Relaxed structures from a DFT study of Ti on B's site in BAs (F-43m)

They can include metastable forms and reference structures, such as a clean host or a free molecule. Learned potentials proposed many of the starting structures, and made any amorphous part.

A periodic cell (As108B107Ti, charge -1, net moment 2 μB), relaxed in HSE06:
216
Lattice="0 14.3535 0 -14.3535 0 0 0 0 14.3535" pbc="T T T"
B -9.542 0.002 0.027
B 0 0 0.003
B -11.956 2.397 0.009
B -7.176 2.394 0.003
B -2.391 2.391 0.002
B -14.351 4.812 0.027
B -9.568 4.786 0.001
B -4.783 4.783 -0.001
B -11.959 7.178 0.003
B -7.177 7.177 0.001
B -2.395 7.176 0.003
B -0.003 9.542 0.027
B -9.57 9.57 -0.001
B -4.786 9.568 0.001
B -11.963 11.963 0.002
B -7.178 11.959 0.003
B -2.397 11.956 0.009
B -4.812 14.351 0.027
As -13.156 1.197 1.198
As -8.361 1.197 1.208
As -3.593 1.197 1.199
As -10.762 3.592 1.201
As -5.98 3.59 1.195
As -1.197 3.593 1.199
As -13.157 5.992 1.208
As -8.372 5.981 1.197
As -3.59 5.98 1.195
As -10.764 8.374 1.195
As -5.981 8.372 1.197
As -1.197 8.361 1.208
As -13.157 10.761 1.199
As -8.374 10.764 1.195
As -3.592 10.762 1.201
As -10.761 13.157 1.199
As -5.993 13.156 1.208
As -1.197 13.156 1.198
B -11.96 0 2.393
B -7.177 0 2.393
B -2.394 0 2.392
B -9.566 2.394 2.394
B -4.787 2.394 2.391
B 0 2.394 2.393
B -11.959 4.787 2.394
B -7.177 4.785 2.393
B -2.395 4.787 2.391
B -9.569 7.177 2.393
B -4.785 7.177 2.393
B 0 7.177 2.393
B -11.959 9.566 2.391
B -7.177 9.568 2.393
B -2.395 9.566 2.394
B -9.566 11.959 2.391
B -4.787 11.959 2.394
B 0 11.959 2.393
As -10.761 1.197 3.586
As -5.993 1.197 3.577
As -1.197 1.197 3.587
As -13.157 3.593 3.586
As -8.374 3.59 3.59
As -3.592 3.592 3.584
As -10.764 5.98 3.59
As -5.981 5.981 3.588
As -1.197 5.992 3.577
As -13.157 8.361 3.577
As -8.372 8.372 3.588
As -3.59 8.374 3.59
As -10.762 10.762 3.584
As -5.98 10.764 3.59
As -1.197 10.761 3.586
As -13.156 13.156 3.587
As -8.361 13.156 3.577
As -3.593 13.157 3.586
B -4.812 0.002 4.758
B 0 0 4.782
B -11.963 2.39 4.783
B -7.178 2.394 4.782
B -2.397 2.397 4.776
B -9.57 4.783 4.786
B -4.786 4.786 4.784
B -0.003 4.811 4.758
B -11.959 7.176 4.782
B -7.177 7.177 4.784
B -2.395 7.178 4.782
B -14.351 9.542 4.758
B -9.568 9.568 4.784
B -4.783 9.57 4.786
B -11.956 11.956 4.776
B -7.176 11.959 4.782
B -2.391 11.963 4.783
B -9.542 14.351 4.758
As -3.63 1.193 5.939
As -1.193 3.63 5.939
As -13.161 10.724 5.939
As -10.724 13.16 5.939
As -13.159 1.194 5.979
As -8.37 1.197 5.977
As -10.767 3.586 5.983
As -5.985 3.592 5.977
As -13.157 5.983 5.977
As -8.374 5.98 5.979
As -3.592 5.985 5.977
As -10.762 8.369 5.977
As -5.98 8.374 5.979
As -1.197 8.37 5.977
As -8.369 10.762 5.977
As -3.586 10.767 5.983
As -5.984 13.157 5.977
As -1.195 13.159 5.979
B -2.452 0.012 7.118
B -0.012 2.451 7.118
B -14.342 11.902 7.118
B -11.902 14.341 7.118
B -7.177 0 7.175
B -9.568 2.39 7.179
B -4.793 2.397 7.172
B -11.963 4.786 7.179
B -7.178 4.787 7.175
B -2.397 4.793 7.172
B -9.566 7.176 7.175
B -4.787 7.178 7.175
B 0 7.177 7.175
B -11.956 9.56 7.172
B -7.176 9.566 7.175
B -2.391 9.567 7.179
B -9.561 11.956 7.172
B -4.786 11.963 7.179
As -1.37 1.369 8.2
As -12.984 12.984 8.2
As -10.763 1.194 8.375
As -5.982 1.197 8.372
As -13.159 3.59 8.375
As -8.37 3.593 8.373
As -3.63 3.63 8.376
As -10.761 5.983 8.373
As -5.993 5.992 8.372
As -1.197 5.982 8.372
As -13.156 8.372 8.372
As -8.361 8.361 8.372
As -3.593 8.37 8.373
As -10.724 10.724 8.376
As -5.984 10.761 8.373
As -1.195 10.763 8.375
As -8.372 13.156 8.372
As -3.59 13.159 8.375
B -9.566 0 9.569
B -4.787 0 9.569
Ti 0 0 9.57
B -7.177 2.394 9.569
B -11.902 2.451 9.581
B -2.452 2.451 9.557
B -9.542 4.812 9.572
B -4.812 4.812 9.567
B 0 4.787 9.569
B -11.96 7.177 9.569
B -7.177 7.177 9.569
B -2.394 7.177 9.569
B -9.542 9.542 9.567
B -4.812 9.542 9.572
B 0 9.566 9.569
B -11.902 11.902 9.557
B -2.452 11.902 9.581
B -7.177 11.959 9.569
As -8.372 1.197 10.767
As -3.59 1.194 10.764
As -10.724 3.63 10.762
As -5.984 3.593 10.766
As -1.195 3.59 10.764
As -13.156 5.982 10.767
As -8.361 5.992 10.766
As -3.593 5.983 10.766
As -10.761 8.37 10.766
As -5.993 8.361 10.766
As -1.197 8.372 10.767
As -3.63 10.724 10.762
As -13.159 10.763 10.764
As -8.37 10.761 10.766
As -10.763 13.159 10.764
As -5.982 13.156 10.767
As -12.984 1.37 10.939
As -1.37 12.984 10.939
B -11.902 0.012 12.021
B -7.177 0 11.963
B -9.561 2.397 11.967
B -4.786 2.39 11.96
B -14.342 2.451 12.021
B -11.956 4.793 11.966
B -7.176 4.787 11.964
B -2.391 4.786 11.96
B -9.566 7.178 11.964
B -4.787 7.176 11.964
B 0 7.177 11.963
B -11.963 9.567 11.96
B -7.178 9.566 11.964
B -2.397 9.56 11.966
B -0.012 11.902 12.021
B -9.568 11.963 11.96
B -4.793 11.956 11.966
B -2.452 14.342 12.021
As -10.724 1.193 13.199
As -5.984 1.197 13.162
As -1.195 1.194 13.16
As -13.161 3.63 13.199
As -8.369 3.592 13.161
As -3.586 3.586 13.155
As -10.762 5.985 13.161
As -5.98 5.98 13.159
As -1.197 5.983 13.162
As -13.157 8.37 13.162
As -8.374 8.374 13.159
As -3.592 8.369 13.161
As -1.193 10.724 13.199
As -10.767 10.767 13.155
As -5.985 10.762 13.161
As -13.159 13.159 13.16
As -8.37 13.157 13.162
As -3.63 13.16 13.199

A periodic cell (As108B107Ti, charge +1), relaxed in HSE06:
216
Lattice="0 14.3535 0 -14.3535 0 0 0 0 14.3535" pbc="T T T"
B -11.954 2.4 0.04
B -7.181 2.392 0.004
B -2.491 2.475 0.025
B -9.563 4.791 0.007
B -4.819 4.817 0.007
B -0.015 4.794 0.015
B -11.961 7.173 0.004
B -7.171 7.182 0.003
B -2.397 7.181 0.002
B -9.537 9.535 0.007
B -11.878 11.863 0.025
B -7.172 11.957 0.002
B -9.559 14.338 0.015
As -1.085 13.269 1.085
As -8.368 1.194 1.205
As -3.607 1.205 1.203
As -10.749 3.605 1.217
As -5.99 3.596 1.2
As -1.209 3.605 1.209
As -13.159 5.985 1.205
As -8.366 5.987 1.202
As -3.597 5.991 1.199
As -10.758 8.364 1.2
As -5.97 8.383 1.195
As -1.196 8.375 1.196
As -13.149 10.747 1.203
As -8.362 10.757 1.199
As -3.561 10.792 1.182
As -10.748 13.145 1.209
As -5.978 13.158 1.196
As -13.021 1.332 1.505
B -2.351 0.02 2.351
B -9.559 2.39 2.406
B -4.796 2.4 2.4
B -11.963 4.795 2.406
B -7.177 4.79 2.399
B -2.402 4.797 2.402
B -9.563 7.177 2.399
B -4.782 7.188 2.395
B -0.002 7.181 2.397
B -11.953 9.558 2.4
B -7.165 9.571 2.395
B -2.383 9.586 2.383
B -14.334 12.003 2.351
B -9.556 11.951 2.402
B -4.768 11.97 2.383
B -7.172 14.351 2.397
B -0.025 2.475 2.491
B -11.878 14.328 2.491
As -10.711 1.197 3.648
As -5.982 1.199 3.593
As -1.203 1.205 3.607
As -13.156 3.642 3.648
As -8.368 3.595 3.597
As -3.594 3.593 3.594
As -10.759 5.986 3.597
As -5.978 5.988 3.59
As -1.199 5.991 3.597
As -13.155 8.371 3.593
As -8.365 8.375 3.59
As -3.583 8.387 3.583
As -10.76 10.759 3.594
As -5.966 10.771 3.583
As -1.182 10.792 3.561
As -13.149 13.151 3.607
As -8.362 13.154 3.597
As -3.561 13.172 3.561
B -14.35 0.004 4.791
B -4.771 0.003 4.771
B -11.956 2.397 4.804
B -7.176 2.393 4.792
B -2.4 2.4 4.796
B -9.568 4.785 4.792
B -4.787 4.791 4.787
B -0.007 4.817 4.819
B -11.96 7.177 4.792
B -7.175 7.179 4.787
B -2.395 7.188 4.782
B -14.35 9.582 4.771
B -9.563 9.567 4.787
B -4.78 9.574 4.78
B -11.953 11.954 4.796
B -7.165 11.958 4.782
B -2.383 11.97 4.768
B -9.537 14.347 4.819
As -13.157 1.197 5.989
As -8.361 1.197 5.998
As -3.593 1.199 5.982
As -10.762 3.592 5.995
As -5.982 3.593 5.982
As -1.2 3.596 5.99
As -13.157 5.992 5.998
As -8.371 5.982 5.984
As -3.59 5.988 5.978
As -10.76 8.371 5.982
As -5.977 8.376 5.977
As -1.195 8.383 5.97
As -13.155 10.76 5.982
As -8.365 10.763 5.978
As -3.583 10.771 5.966
As -10.758 13.153 5.99
As -5.97 13.158 5.97
As -1.196 13.158 5.978
B -9.57 2.391 7.187
B -4.792 2.393 7.176
B -0.004 2.392 7.181
B -11.963 4.783 7.187
B -7.18 4.784 7.18
B -2.399 4.79 7.177
B -9.569 7.174 7.18
B -4.787 7.179 7.175
B -0.003 7.182 7.171
B -11.96 9.562 7.176
B -7.175 9.567 7.175
B -2.395 9.571 7.165
B -9.563 11.954 7.177
B -4.782 11.958 7.165
B -0.002 11.957 7.172
B -11.961 14.35 7.181
B -7.171 14.35 7.171
B -2.397 14.351 7.172
As -10.769 1.189 8.38
As -5.998 1.197 8.361
As -1.205 1.194 8.368
As -13.164 3.585 8.38
As -8.378 3.588 8.378
As -3.597 3.595 8.368
As -10.765 5.976 8.378
As -5.984 5.982 8.371
As -1.202 5.987 8.366
As -13.157 8.356 8.361
As -8.371 8.37 8.371
As -3.59 8.375 8.365
As -10.759 10.756 8.368
As -5.978 10.763 8.365
As -1.199 10.757 8.362
As -13.159 13.149 8.368
As -8.366 13.151 8.366
As -3.597 13.154 8.362
B -0.007 9.535 9.537
B -4.819 14.347 9.537
B -11.966 2.388 9.581
B -7.187 2.391 9.57
B -2.406 2.39 9.559
B -9.574 4.78 9.574
B -4.792 4.785 9.568
B -0.007 4.791 9.563
B -11.963 7.166 9.57
B -7.18 7.174 9.569
B -2.399 7.177 9.563
B -9.568 9.561 9.568
B -4.787 9.567 9.563
B -11.963 11.947 9.559
B -7.177 11.954 9.563
B -2.402 11.951 9.556
B -9.563 14.347 9.563
B -0.015 14.338 9.559
As -3.648 1.197 10.711
As -1.217 3.605 10.749
As -13.156 10.706 10.711
As -10.749 13.137 10.749
As -1.209 13.145 10.748
As -13.181 1.172 10.763
As -8.38 1.189 10.769
As -10.772 3.582 10.772
As -5.995 3.592 10.762
As -13.164 5.974 10.769
As -8.378 5.976 10.765
As -3.597 5.986 10.759
As -10.762 8.359 10.762
As -5.982 8.371 10.76
As -1.2 8.364 10.758
As -8.368 10.756 10.759
As -3.594 10.759 10.76
As -5.99 13.153 10.758
B -0.025 11.863 11.878
B -2.491 14.328 11.878
B -9.581 2.388 11.966
B -4.804 2.397 11.956
B -0.04 2.4 11.954
B -11.966 4.773 11.966
B -7.187 4.783 11.963
B -2.406 4.795 11.963
B -9.57 7.166 11.963
B -4.792 7.177 11.96
B -0.004 7.173 11.961
B -11.956 9.55 11.956
B -7.176 9.562 11.96
B -2.4 9.558 11.953
B -9.559 11.947 11.963
B -4.796 11.954 11.953
B -11.954 14.313 11.954
B -7.181 14.35 11.961
As -1.505 1.332 13.021
As -13.021 12.849 13.021
As -1.203 10.747 13.148
As -3.607 13.151 13.148
As -10.763 1.172 13.181
As -5.989 1.197 13.157
As -13.181 3.591 13.181
As -8.38 3.585 13.164
As -3.648 3.642 13.156
As -10.769 5.974 13.164
As -5.998 5.992 13.157
As -1.205 5.985 13.159
As -13.157 8.365 13.157
As -8.361 8.356 13.157
As -3.593 8.371 13.155
As -10.711 10.706 13.156
As -5.982 10.76 13.155
As -8.368 13.149 13.159
Ti -13.833 0.52 13.833
B -4.791 0.004 14.35
B -14.35 9.563 14.35
B -2.351 12.003 14.334
B -4.771 9.582 14.35

A periodic cell (As108B107Ti, net moment 1 μB), relaxed in HSE06:
216
Lattice="0 14.3535 0 -14.3535 0 0 0 0 14.3535" pbc="T T T"
B -7.181 2.39 0.004
B -2.477 2.458 0.008
B -9.556 4.799 0.01
B -4.816 4.812 0.003
B -0.02 4.79 0.021
B -11.963 7.173 0.004
B -7.169 7.184 0.003
B -2.399 7.18 0.003
B -9.54 9.537 0.002
B -4.772 9.581 0
B -11.896 11.874 0.003
B -7.173 11.957 0.003
B -9.56 14.333 0.02
B -11.943 2.421 0.075
As -1.069 13.28 1.073
As -8.37 1.194 1.206
As -3.598 1.202 1.201
As -10.74 3.619 1.217
As -5.988 3.594 1.2
As -1.21 3.591 1.211
As -13.161 5.984 1.206
As -8.362 5.993 1.202
As -3.597 5.988 1.2
As -10.76 8.366 1.199
As -5.971 8.384 1.195
As -1.198 8.376 1.196
As -13.154 10.755 1.198
As -8.367 10.759 1.198
As -3.561 10.793 1.18
As -10.767 13.148 1.205
As -5.977 13.158 1.196
As -13.052 1.352 1.5
B -2.346 0.006 2.348
B -14.35 12.004 2.349
B -9.56 2.393 2.407
B -4.792 2.395 2.397
B -11.965 4.798 2.411
B -7.176 4.79 2.398
B -2.401 4.793 2.399
B -9.564 7.179 2.398
B -4.783 7.188 2.395
B -0.004 7.181 2.397
B -11.959 9.562 2.394
B -7.168 9.573 2.394
B -2.386 9.585 2.385
B -9.566 11.956 2.397
B -4.769 11.969 2.384
B -7.173 14.351 2.397
B -0.025 2.478 2.51
B -11.896 14.351 2.48
As -10.719 1.197 3.642
As -5.981 1.198 3.592
As -1.208 1.204 3.609
As -8.367 3.594 3.597
As -3.594 3.591 3.594
As -10.761 5.988 3.598
As -5.978 5.988 3.59
As -1.201 5.989 3.597
As -13.157 8.373 3.592
As -8.367 8.377 3.589
As -3.584 8.387 3.583
As -10.765 10.762 3.592
As -5.968 10.772 3.582
As -1.181 10.791 3.562
As -13.154 13.155 3.598
As -8.367 13.156 3.594
As -3.561 13.174 3.561
As -13.162 3.646 3.654
B -4.772 0 4.772
B 0.001 0.004 4.79
B -11.958 2.399 4.804
B -7.176 2.393 4.791
B -2.402 2.397 4.799
B -9.569 4.786 4.792
B -4.787 4.79 4.787
B -0.005 4.821 4.824
B -11.962 7.179 4.792
B -7.176 7.179 4.786
B -2.396 7.188 4.782
B -9.566 9.569 4.785
B -4.782 9.574 4.78
B -0.001 9.581 4.773
B -11.959 11.959 4.791
B -7.168 11.959 4.78
B -2.386 11.969 4.768
B -9.54 14.352 4.816
As -13.158 1.197 5.988
As -8.361 1.196 5.996
As -3.596 1.198 5.985
As -10.763 3.591 5.994
As -5.982 3.592 5.983
As -1.201 3.595 5.991
As -13.159 5.995 6
As -8.372 5.982 5.984
As -3.59 5.987 5.979
As -10.762 8.372 5.981
As -5.978 8.376 5.978
As -1.196 8.382 5.971
As -13.157 10.762 5.98
As -8.367 10.764 5.976
As -3.584 10.771 5.967
As -10.76 13.155 5.987
As -5.971 13.159 5.969
As -1.198 13.157 5.978
B -9.57 2.391 7.186
B -4.794 2.392 7.179
B -0.005 2.39 7.183
B -11.964 4.783 7.187
B -7.18 4.784 7.18
B -2.4 4.789 7.178
B -9.571 7.174 7.18
B -4.787 7.178 7.175
B -0.004 7.182 7.171
B -11.962 9.562 7.174
B -7.176 9.567 7.174
B -2.396 9.571 7.166
B -9.564 11.955 7.175
B -4.783 11.959 7.166
B -0.004 11.956 7.173
B -11.963 14.35 7.181
B -7.169 14.351 7.169
B -2.399 14.35 7.174
As -10.767 1.188 8.378
As -5.998 1.195 8.364
As -1.207 1.192 8.371
As -13.165 3.584 8.381
As -8.378 3.587 8.379
As -3.597 3.592 8.37
As -10.766 5.975 8.379
As -5.984 5.981 8.372
As -1.202 5.988 8.365
As -13.159 8.353 8.359
As -8.372 8.37 8.371
As -3.59 8.375 8.367
As -10.761 10.756 8.365
As -5.978 10.763 8.366
As -1.201 10.757 8.364
As -13.161 13.148 8.369
As -8.362 13.152 8.361
As -3.597 13.154 8.365
B -0.005 9.529 9.532
B -4.816 14.351 9.541
B -11.965 2.385 9.582
B -7.188 2.39 9.573
B -2.407 2.389 9.562
B -9.574 4.778 9.575
B -4.793 4.784 9.57
B -0.009 4.792 9.561
B -11.964 7.166 9.571
B -7.18 7.173 9.57
B -2.4 7.175 9.564
B -9.569 9.562 9.568
B -4.787 9.567 9.564
B -11.965 11.943 9.556
B -7.175 11.955 9.563
B -2.401 11.954 9.561
B -9.556 14.343 9.554
B -0.02 14.333 9.563
As -3.639 1.193 10.722
As -1.215 3.606 10.747
As -13.162 10.699 10.707
As -10.74 13.136 10.734
As -13.183 1.17 10.759
As -8.381 1.187 10.77
As -10.774 3.58 10.774
As -5.993 3.589 10.764
As -13.165 5.973 10.77
As -8.378 5.975 10.766
As -3.597 5.983 10.761
As -10.763 8.359 10.762
As -5.982 8.371 10.761
As -1.201 8.362 10.759
As -8.367 10.757 10.759
As -3.594 10.76 10.763
As -1.21 13.142 10.763
As -5.988 13.154 10.76
B -0.055 2.411 11.943
B -0.025 11.843 11.875
B -11.943 14.278 11.933
B -2.477 14.346 11.896
B -9.586 2.385 11.968
B -4.801 2.396 11.958
B -11.965 4.772 11.969
B -7.188 4.781 11.964
B -2.407 4.792 11.965
B -9.57 7.167 11.963
B -4.794 7.175 11.961
B -0.005 7.171 11.963
B -11.958 9.55 11.954
B -7.176 9.562 11.96
B -2.402 9.555 11.957
B -9.56 11.947 11.96
B -4.792 11.957 11.958
B -7.181 14.349 11.963
As -13.051 12.852 13.001
As -1.445 1.294 13.06
As -1.208 10.745 13.15
As -10.762 1.165 13.189
As -5.987 1.196 13.158
As -13.183 3.594 13.183
As -8.381 3.584 13.167
As -3.64 3.632 13.161
As -10.767 5.976 13.165
As -5.998 5.989 13.158
As -1.207 5.982 13.162
As -13.158 8.365 13.157
As -8.361 8.357 13.157
As -3.596 8.369 13.156
As -10.718 10.712 13.157
As -5.981 10.761 13.156
As -8.37 13.147 13.16
As -3.598 13.153 13.151
Ti -13.631 0.663 13.69
B 0.001 9.563 14.35
B -2.346 12.005 14.348
B -4.787 0.003 14.351

A periodic cell (As108B107Ti, charge +1), relaxed in HSE06:
216
Lattice="0 14.3535 0 -14.3535 0 0 0 0 14.3535" pbc="T T T"
B -4.806 0.003 0.022
B 0 0 0.009
B -11.958 2.396 0.009
B -7.177 2.395 0.003
B -2.397 2.397 0.008
B -9.567 4.786 0.002
B -4.786 4.786 0.001
B -0.003 4.806 0.022
B -11.958 7.177 0.003
B -7.177 7.177 0.001
B -2.395 7.177 0.003
B -14.35 9.547 0.022
B -9.568 9.568 0.001
B -4.786 9.567 0.002
B -11.956 11.956 0.008
B -7.177 11.958 0.003
B -2.396 11.957 0.009
B -9.547 14.35 0.022
As -13.155 1.198 1.201
As -8.364 1.198 1.205
As -3.594 1.198 1.201
As -10.76 3.593 1.2
As -5.981 3.591 1.196
As -1.198 3.594 1.201
As -13.155 5.99 1.205
As -8.372 5.982 1.197
As -3.591 5.981 1.196
As -10.762 8.372 1.196
As -5.982 8.372 1.197
As -1.198 8.363 1.205
As -13.156 10.759 1.201
As -8.373 10.762 1.196
As -3.593 10.76 1.2
As -10.76 13.155 1.201
As -5.99 13.155 1.205
As -1.198 13.155 1.201
B -11.958 0 2.392
B -7.177 0 2.392
B -2.395 0 2.392
B -9.565 2.395 2.392
B -4.788 2.395 2.392
B 0 2.395 2.392
B -11.958 4.788 2.392
B -7.177 4.786 2.392
B -2.395 4.788 2.392
B -9.568 7.177 2.392
B -4.786 7.177 2.392
B 0 7.177 2.392
B -11.958 9.565 2.392
B -7.177 9.567 2.392
B -2.395 9.565 2.392
B -9.565 11.958 2.392
B -4.788 11.958 2.392
B 0 11.958 2.392
As -10.76 1.198 3.583
As -5.99 1.198 3.579
As -1.198 1.198 3.584
As -13.156 3.594 3.583
As -8.373 3.591 3.588
As -3.593 3.593 3.584
As -10.762 5.981 3.588
As -5.982 5.982 3.587
As -1.198 5.99 3.579
As -13.155 8.364 3.579
As -8.372 8.372 3.587
As -3.591 8.372 3.588
As -10.76 10.76 3.584
As -5.981 10.762 3.588
As -1.198 10.759 3.583
As -13.155 13.155 3.584
As -8.364 13.155 3.579
As -3.594 13.155 3.583
B -9.547 0.003 4.762
B 0 0 4.775
B -11.956 2.397 4.777
B -7.177 2.395 4.781
B -2.396 2.396 4.775
B -14.35 4.806 4.762
B -9.568 4.786 4.783
B -4.786 4.786 4.783
B -11.958 7.177 4.781
B -7.177 7.177 4.783
B -2.395 7.177 4.781
B -0.003 9.547 4.762
B -9.567 9.567 4.783
B -4.786 9.568 4.783
B -11.958 11.957 4.775
B -7.177 11.958 4.781
B -2.397 11.956 4.777
B -4.806 14.35 4.762
As -3.626 1.198 5.942
As -1.199 3.626 5.942
As -13.155 10.727 5.942
As -10.727 13.155 5.942
As -13.155 1.199 5.963
As -8.368 1.198 5.975
As -10.763 3.59 5.979
As -5.985 3.593 5.976
As -13.156 5.986 5.975
As -8.373 5.981 5.978
As -3.593 5.985 5.976
As -10.76 8.368 5.976
As -5.981 8.372 5.978
As -1.198 8.367 5.975
As -8.369 10.76 5.976
As -3.59 10.763 5.979
As -5.986 13.155 5.975
As -1.199 13.154 5.963
B -11.905 0.012 7.12
B -14.341 2.449 7.12
B -0.012 11.905 7.12
B -2.449 14.341 7.12
B -7.177 0 7.173
B -9.561 2.397 7.172
B -4.794 2.396 7.173
B -11.956 4.792 7.172
B -7.177 4.788 7.174
B -2.396 4.794 7.173
B -9.565 7.177 7.174
B -4.788 7.177 7.174
B 0 7.177 7.173
B -11.958 9.559 7.173
B -7.177 9.565 7.174
B -2.397 9.561 7.172
B -9.56 11.957 7.173
B -4.792 11.956 7.172
As -1.371 1.371 8.198
As -12.983 12.983 8.198
As -10.747 1.199 8.37
As -5.985 1.198 8.371
As -13.155 3.606 8.37
As -8.368 3.594 8.371
As -3.626 3.626 8.37
As -10.76 5.986 8.371
As -5.99 5.99 8.371
As -1.198 5.985 8.371
As -13.155 8.368 8.371
As -8.364 8.363 8.371
As -3.594 8.367 8.371
As -10.727 10.727 8.37
As -1.199 10.747 8.37
As -5.986 10.759 8.371
As -8.368 13.155 8.371
As -3.606 13.154 8.37
B -9.56 0 9.569
B -4.794 0 9.569
Ti 0 0 9.569
B -11.905 2.449 9.556
B -7.177 2.395 9.569
B -2.449 2.449 9.581
B -9.547 4.806 9.566
B -4.806 4.806 9.572
B 0 4.793 9.569
B -11.958 7.177 9.569
B -7.177 7.177 9.569
B -2.395 7.177 9.569
B -9.547 9.547 9.572
B -4.806 9.547 9.566
B 0 9.56 9.569
B -11.905 11.905 9.581
B -2.449 11.905 9.556
B -7.177 11.958 9.569
As -8.368 1.198 10.767
As -3.606 1.199 10.768
As -10.727 3.626 10.767
As -5.986 3.594 10.767
As -1.199 3.606 10.768
As -13.155 5.985 10.767
As -8.364 5.99 10.767
As -3.594 5.986 10.767
As -10.76 8.367 10.767
As -5.99 8.363 10.767
As -1.198 8.368 10.767
As -13.155 10.747 10.768
As -3.626 10.727 10.767
As -8.368 10.759 10.767
As -10.747 13.154 10.768
As -5.985 13.155 10.767
As -12.983 1.37 10.94
As -1.371 12.982 10.94
B -7.177 0 11.964
B -2.449 0.012 12.018
B -9.56 2.396 11.965
B -4.792 2.397 11.966
B -0.012 2.449 12.018
B -11.958 4.794 11.965
B -7.177 4.788 11.964
B -2.397 4.792 11.966
B -9.565 7.177 11.964
B -4.788 7.177 11.964
B 0 7.177 11.964
B -11.956 9.561 11.966
B -7.177 9.565 11.964
B -2.396 9.559 11.965
B -14.341 11.905 12.018
B -9.561 11.956 11.966
B -4.794 11.957 11.965
B -11.905 14.341 12.018
As -10.727 1.198 13.195
As -5.986 1.198 13.163
As -1.199 1.199 13.175
As -13.155 3.626 13.195
As -8.369 3.593 13.162
As -3.59 3.59 13.159
As -10.76 5.985 13.162
As -5.981 5.981 13.16
As -1.198 5.986 13.163
As -13.156 8.367 13.163
As -8.373 8.372 13.16
As -3.593 8.368 13.162
As -1.199 10.727 13.195
As -10.763 10.763 13.159
As -5.985 10.76 13.162
As -13.155 13.154 13.175
As -8.368 13.155 13.163
As -3.626 13.155 13.195
